Within the Boltzmann equation for a metal (on r²SCAN's electron-phonon coupling, with PBEsol's spin-orbit correction), trigonal Rb$_3$Au$_3$Zn$_4$ (space group P$\bar{3}$m1, trigonal) (spin-orbit: if heavy) is found to have a r2SCAN electron-phonon resistivity at 300 K, SOC-corrected where applicable of 28.26 μΩ-cm, a ρ$_{ph}$(300 K) along the most conductive axis of 18.92 μΩ-cm, a ratio of the resistivity along the least conductive direction to that along the most conductive of 118.28, an electron mean free path λ at 300 K (r2SCAN, with any SOC correction) of 9.1 nm, a τ$_{Drude}$ (300 K, r2SCAN, SOC-corrected where applicable) of 9.3 fs and a r2SCAN resistivity of a square wire of width 8 nm at 300 K, including any spin-orbit correction of 30.6 μΩ-cm.
Within r2SCAN meta-GGA, a (110)-oriented monoclinic Cu$_2$ZnSiTeS$_3$ surface (space group Cm, monoclinic) is found to have an E$_{surf}$ of 0.44 J m⁻².